amorphous Al41Si41Ta18 oxynitride with 38% N
functional: r2SCAN
remark: a learned potential made the glass
formation energy: -2.212 eV/atom

amorphous Si70Al30 oxynitride with 17% N
functional: r2SCAN
remark: a learned potential made the glass
formation energy: -2.569 eV/atom

amorphous Si–La–Al–O–N (28.7 at.% Si, 4.6 at.% La, 2.1 at.% Al, 58.8 at.% O and 5.8 at.% N)
functional: r2SCAN
remark: a learned potential made the glass
formation energy: -2.828 eV/atom

amorphous Si–Al–O–N (19.7 at.% Si, 18.2 at.% Al, 52.8 at.% O and 9.3 at.% N)
functional: r2SCAN
remark: a learned potential made the glass
formation energy: -2.664 eV/atom

amorphous Al–Si–O (18.2 at.% Al, 18.2 at.% Si and 63.6 at.% O)
functional: r2SCAN
remark: a learned potential made the glass
formation energy: -2.982 eV/atom

amorphous GeAsSeS (atomic ratio Ge:As:Se:S = 11:19:19.6:50.4)
functional: r2SCAN+D3
remark: a learned potential made the glass
formation energy: -0.105 eV/atom

amorphous GaAsSeS (atomic ratio Ga:As:Se:S = 13:33:12.4:41.6)
functional: r2SCAN+D3
remark: a learned potential made the glass
formation energy: -0.233 eV/atom

amorphous Si73Al27 oxide
functional: r2SCAN
remark: a learned potential made the glass
formation energy: -2.934 eV/atom

amorphous Si74Y18Al8 oxynitride with 8% N
functional: r2SCAN
remark: a learned potential made the glass
formation energy: -2.894 eV/atom

amorphous Si–Al–Ta–O–N (14.1 at.% Si, 11.4 at.% Al, 9 at.% Ta, 60.9 at.% O and 4.6 at.% N)
functional: r2SCAN
remark: a learned potential made the glass
formation energy: -2.811 eV/atom

amorphous Si–Al–Sc–O–N (26.8 at.% Si, 7 at.% Al, 5 at.% Sc, 40.4 at.% O and 20.8 at.% N)
functional: r2SCAN
remark: a learned potential made the glass
formation energy: -2.329 eV/atom

amorphous Si–Y–O (27.6 at.% Si, 6.9 at.% Y and 65.5 at.% O)
functional: r2SCAN
remark: a learned potential made the glass
formation energy: -3.067 eV/atom

amorphous Si17As11Te72
functional: r2SCAN+D3
remark: a learned potential made the glass
formation energy: 0.062 eV/atom

amorphous Si–La–Sc–O–N (15.8 at.% Si, 14.6 at.% La, 10.1 at.% Sc, 41.7 at.% O and 17.9 at.% N)
functional: r2SCAN
remark: a learned potential made the glass
formation energy: -2.805 eV/atom

amorphous Si65Al30Sr5 oxide
functional: r2SCAN
remark: a learned potential made the glass
formation energy: -2.992 eV/atom

amorphous Ge3Te7
functional: r2SCAN+D3
remark: a learned potential made the glass
formation energy: 0.059 eV/atom